Simulation summary

Q: What does ωB97M-V//r2SCAN+rVV10 give for the etch step (*O)2SiF2 + Cl(g) → (*O)SiClF2 + *O• (Cl• breaking the Si-O back bond, from the Si side; once the site has reacted with 1 HF) on a-SiO₂ with an areal fluorine density of 4.1×10¹⁴ cm⁻² (at a site where one Si atom starts bonded to F at 1.56, F at 1.57, O at 1.60, O at 1.60 Å, 1.45 nm² cell) (remark: r2SCAN+rVV10 missed its lab check on barriers; one patch of a glass that a learned potential made; one site of one small amorphous model; semilocal DFT tends to lower or remove radicals' barriers; the surface is metastable, as it has a lower form; without the halogen atom's spin-orbit coupling)?
A: The transition-state energy (relative to the separated reactants) is 1.22 eV.